First-principles data

PBEsol on r2SCAN geometries gives Co interstitial in a-Nb2O5 (charge 0, mean over cells' lowest sites) (remark: not checked against measurements; a learned potential made the glass; charge or spin leaves the guest in some cells) a solution energy (against bulk Co) of 1.26 eV and a solution energy (against a free Co atom) of -4.56 eV.
rev-vdW-DF2 predicts that CH3NCH2(ads) → CH2NCH2(ads) + H(ads) on the Pt(111) surface (remark: not checked against measurements) has a reaction energy (each species adsorbed separately) of 0.02 eV.
transition-state theory on ωB97M-V//r2SCAN+rVV10 predicts that the reaction AsH3(g) + CH3* → AsH2* + CH4(g) (exchange with a surface group; the molecule's H atom bonds to the surface group's C atom, and the rest of the molecule stays on the surface) at a surface Al atom on AlAs (110) surface, otherwise clean (a neighbouring As bears H, 1.36 nm² cell) (remark: not checked against measurements) has a log10 of the rate of crossing the barrier in s⁻¹ (from the gas at 1 Torr, per free site, 400 °C) of -0.5, a log10 of the rate of crossing the barrier in s⁻¹ (from the gas at 1 Torr, per free site, 550 °C) of -0.1, a log10 of the rate of crossing the barrier in s⁻¹ (from the gas at 1 Torr, per free site, 700 °C) of 0.2, a log10 of the rate constant of crossing the barrier in s⁻¹ (from the adsorbed state, 400 °C) of 3.4, a log10 of the rate constant of crossing the barrier in s⁻¹ (from the adsorbed state, 550 °C) of 4.9 and a log10 of the rate constant of crossing the barrier in s⁻¹ (from the adsorbed state, 700 °C) of 5.9.
r2SCAN+rVV10 gives BiScO3 perovskite (stress-free, space group R3c, pseudocubic axes a ≤ b ≤ c) (remark: this method missed its lab check; the cell is polar, so this may be a frozen ferroelectric's response) a soft-mode share of the ionic permittivity along a of 0.30 and a soft-mode share of the ionic permittivity along b of 0.30.
HISS predicts that interstitial O in amorphous Ga-Zn oxide (Ga:Zn = 1:2) (at a site where it rests at charge 0 as a peroxide ion, with O bonded to Ga at 1.97 Å, Zn at 2.29 Å, and O bonded to Zn at 2.05 Å, Ga at 2.11 Å, Zn at 2.21 Å, Fermi level at the conduction band minimum, against ½O2) (remark: a learned potential made the glass; not checked against measurements, and a related check on crystals missed; one site in one model) has a formation energy (charge 0) of 0.47 eV and a formation energy (charge -2) of -2.73 eV.
HSE06-D3(BJ)//r2SCAN+rVV10 gives the reaction HfH2* + F* + SiH4(g) → HfH3* + SiH3F(g) at a top Hf atom (originally bonded to 6 F; already out on the surface, 6.3 Å from its lattice site) on fluorinated monoclinic HfO2(-111), with 18.3 F per nm² (in a rebuilt form of the surface, 1.31 nm² cell) (remark: not checked against measurements; includes a rearrangement of the surface; the surface has many rebuilt forms, and lower ones may exist; the surface is metastable, as it has a lower form) a reaction energy of the ligand's uptake of 0.41 eV.
RPBE//r2SCAN+rVV10 gives the reaction Mg* + THF(g) → Mg(THF)* at a top Mg atom (originally bonded to 5 F) on (110) surface of MgF2 (1.58 nm² cell) (remark: not checked against measurements) a reaction energy of the ligand's uptake of -0.45 eV.
rev-vdW-DF2 with HSE06 band edges predicts that the point defect Pb_Sc in cubic Sc2O3 in Ia-3, No. 206 (on the 8a site with 6 O neighbours at a mean 2.12 Å, with the pure elements as reservoirs) (remark: not checked against measurements) has a formation energy with Fermi level in mid gap of 7.60 eV and a most stable charge with Fermi level in mid gap of -1 e.
r2SCAN gives an additional N atom in a-Ta50N32O18 (in one cell, at the most stable site, with nearby atoms Ta 2.12, Ta 2.16, Ta 2.17, Ta 2.23, Ta 2.35 Å away) (remark: a most stable site has a host atom moved to another place, and a lower one may have been missed; a learned potential made the glass) a vibrational frequency of N in the fixed host (lowest of three modes) of 407 cm⁻¹, a vibrational frequency of N in the fixed host (middle of three modes) of 505 cm⁻¹ and a vibrational frequency of N in the fixed host (highest of three modes) of 627 cm⁻¹.
r2SCAN+rVV10 on rev-vdW-DF2 geometries predicts that an ordered monolayer of the phosphonic acid C4H11O3P (R-PO(OH)2 → RPO3H* + ½ H2, R = butyl) on bare CoSi2(111), ending in a Si-Co-Si trilayer (4.1 molecules per nm², 2 per cell) (remark: not checked against measurements) has a work function of the uncoated surface of 5.34 eV.
HSE06-D3(BJ)//r2SCAN+rVV10 predicts that a neutral P atom on N's site in H-terminated GaN(000-1) (H on three top atoms in four, 1.05 nm² cell) (remark: r2SCAN+rVV10 missed its lab check) has a segregation energy from the fifth atomic layer to the top atomic layer (a covered site) (negative if favourable) of -0.27 eV, a segregation energy from the fifth atomic layer to the top atomic layer (a threefold site) (negative if favourable) of -1.89 eV and a segregation energy from the fifth atomic layer to the third atomic layer (negative if favourable) of -0.27 eV.
rev-vdW-DF2 predicts that a parallel bilayer of GaSe-type AlSe on GaSe midway between AbbA BccB and AbbA CaaC stacking (sites lettered from the bottom, anions in capitals, strained to a common lattice) (remark: not checked against measurements) has an electrostatic potential step (vacuum above minus below) of 33.7 mV.
HSE06-D3(BJ) predicts that the band of the symmetric C-H stretch of CH3 bonded to Mg and Si (one mode per cell) at the reacting site after the step SiMe3(NMe2) → SiMe3* + NMe2* on clean MgO(100) (1.4 nm² cell) (remark: the product may have lower forms) has a mean length of the stretching bonds of 1.095 Å.
r2SCAN predicts that the (Y_Zr + Y_Zr) complex in monoclinic ZrO2 (charge 0) (remark: such values missed their lab check) has an initial-state O 1s binding-energy shift from the perfect crystal (one atom 3.1 Å from the defect's centre, the 3rd highest in value of 3 sorts there) of -0.24 eV, an initial-state O 1s binding-energy shift from the perfect crystal (one atom 3.1 Å from the defect's centre, the 2nd highest in value of 3 sorts there) of -0.12 eV, an initial-state O 1s binding-energy shift from the perfect crystal (one atom 3.1 Å from the defect's centre, the highest in value of 3 sorts there) of 2.62 eV, an initial-state O 1s binding-energy shift from the perfect crystal (one atom 3.2 Å from the defect's centre) of -0.18 eV, an initial-state O 1s binding-energy shift from the perfect crystal (one atom 3.9 Å from the defect's centre) of -0.12 eV and an initial-state O 1s binding-energy shift from the perfect crystal (one atom 4.0 Å from the defect's centre) of 0.02 eV.
PBEsol (partly with r2SCAN force constants) + T-matrix gives P on O's site in rutile SnO2 in P42/mnm (charge +3, P relaxed off the site, like an interstitial beside a vacancy) (remark: not checked against measurements; the defect's scattering is probably a little low; a charged defect's resonance can depend on the cell's size) a lowest resonant phonon-scattering frequency (sharp or broad, from the scattering phase shifts) of 1.7 THz.
r2SCAN+rVV10 gives Y/Zn(0001) (single adatom) a distance to the nearest Zn atom (at the easiest hop's saddle) of 2.80 Å, a height above the clean surface's outermost atom (at the easiest hop's saddle) of 2.16 Å, a Bader charge (at the easiest hop's saddle) of 1.16 e and a magnitude of its Hirshfeld spin moment (at the easiest hop's saddle) of 0.19 μB.
r2SCAN+rVV10//rev-vdW-DF2 predicts that the elementary step *SiHC(CH3)(NCH3)2 → *SiC(CH3)(NCH3)2 + *H on the Ni/Si-terminated (010) facet of NiSi in the cell setting with b < a < c (remark: the same calculation in rev-vdW-DF2 missed its lab check; the surface itself rearranges) has an activation barrier from the adsorbed reactant of 0.44 eV.
r2SCAN on HSE06 geometries gives the (F_O + Sc_Hf) complex in monoclinic HfO2 in P21/c, No. 14 (charge -1, spin 1/2, on the O site with 3 Hf at a mean 2.08 Å, about C1 symmetry, nucleus: F with 1 Sc at 2.19 Å and 2 Hf at 2.19 to 2.23 Å, part of the defect, 2.19 Å from the atom with the most spin) (remark: in a test radical the isotropic part was over 25% off the all-electron value) an isotropic ¹⁹F hyperfine coupling a of 16.5 MHz and an axial ¹⁹F hyperfine coupling b (A∥ = a + 2b) of 5.94 MHz.
PBEsol gives the band of the symmetric Mo-O stretch of O bonded to two Al and Mo (mixed with the skeletal bend at Al bonded to six O; bend of OH bonded to two Al; one mode per cell) at the reacting site before the step O-H* + (O)2MoF4* → (O)3MoF3* + HF (earlier: MoF6 binds at O-H and loses F as HF, then the grafted group loses F as HF to another O-H) on hydroxylated α-Al2O3(0001), with 15.3 bridging OH per nm² (1.4 nm² cell) (remark: such values missed their lab check in r2SCAN+rVV10) a harmonic wavenumber of 801 cm-1.
ωB97X-D3(BJ) predicts that the gas-phase reaction of copper N,N'-dimethylacetamidinate, Cu(Me-amd), with NH2 to form Cu(CH3NC(CH3)NCH2) and NH3 (Me-amd: N,N'-dimethylacetamidinate) has a C-H distance (reacting bond in the first reactant) of 1.10 Å, a C-H Mayer bond order (reacting bond in the first reactant) of 0.97, a Hirshfeld charge on the Cu in the first reactant of 0.38 e and a Hirshfeld charge on the C at the reaction site in the first reactant of -0.08 e.
LC-ωPBE-D3(BJ)/SMD//B3LYP-D4 gives OH⁻ attack on a WO2(OH)-OWO2OH cluster representing WO3 with W–O bond rupture in aqueous medium (1 further explicit water, etchant at 1 mol/L, hydrolysis) (remark: this method missed its lab check; the metal has fewer neighbors than in many solids, so may react far more easily than its film; the metal may hold too few waters; with so few waters the barrier may be far off; ωB97M-V's barriers on metals are below measured ones; forms with a further bridge, which can be much lower, were left out) a Gibbs energy barrier at 25 °C (largest rise from the reactants or any minimum reached first) of 29.4 kJ/mol and a log10 of the Eyring rate per bond in s⁻¹ (25 °C, 1 mol/L of etchant) of 7.6.
B3LYP-D4/C-PCM predicts that TS3 for Si–Ge bond cleavage in Si(OH)F2-GeH3 (SiGe cluster model) by aqueous HF2⁻ (3 further explicit waters, etchant at 1 mol/L, associative path; at this point: Si-Ge breaks) has a Si-Ge distance (bond to the leaving group) of 3.714 Å and a magnitude of the imaginary frequency of 46 cm-1.
r2SCAN predicts that an In atom (neighbours O at 2.06, 2.07, 2.18 and 2.23 Å; H at 1.83 Å; nearest metal Zn at 3.22 Å; 1.83 Å from the defect) at an O vacancy holding one H (charge -1; as H on metal; the missing O was bonded to 3 In; nearest metals In at 1.8 Å, In at 2.0 Å, In at 3.0 Å, In at 3.5 Å and Zn at 3.5 Å) in amorphous In-Zn-O with In:Zn = 2:1 (remark: not checked against measurements; a learned potential made the glass; it may ionize in a larger cell; metals trap two of the electrons, and in HSE06 such forms are almost never as stable as charge +1; includes a lasting rearrangement of the glass; without the cell's charged background, about 0.2 eV higher per unit of positive charge; with the core hole its sign may differ) has an initial-state In 1s binding-energy shift (relative to its element's mean in the defect-free film) of 0.08 eV and an initial-state In 1s binding-energy shift (relative to the same atom without the defect) of 0.32 eV.
PBEsol predicts that the band of the O-H stretch of weakly hydrogen-bonded OH bonded to Si (3 modes per cell) at the reacting site before the step O-HfBr3* + H2O → O-HfBr2(OH)* + HBr (earlier: HfBr4 binds at O-H and loses Br as HBr) on hydroxylated (101) face of α-cristobalite SiO2 with 4.9 OH nm⁻² present as single silanols (1.6 nm² cell) (remark: not checked against measurements) has an infrared intensity (per cell, field normal to the surface) of 180 km/mol.